Computed values

crystal; system; theory; remark; Fermi-referenced Ru 3d5/2 XPS binding energy calibrated to a single measured peak [eV]; Ru 3d5/2 binding energy shift relative to the substrate peak [eV]; Ru 3d5/2 XPS shift due to initial-state effects, measured from the substrate's own peak [eV]; Ru 3d5/2 XPS shift due to final-state effects, measured from the substrate's own peak [eV]
pristine Ru(0001); "surface Ru atom (bonded to 9 Ru, and to C of the adsorbate; level with the adsorbate-free surface's top heavy atom; one of 3 alike) beside the adsorbed product of the step Pt(MeCp)Me3 → C9H15Pt* + H* (Pt(MeCp)Me3 dissociates at a C-H bond of the ring's methyl), θ = 0.99 nm⁻²"; r²SCAN ΔSCF on r²SCAN+rVV10 geometries; "its lab check passed, but had no case like this; the product may have lower forms"; 279.70; -0.29; -0.27; -0.02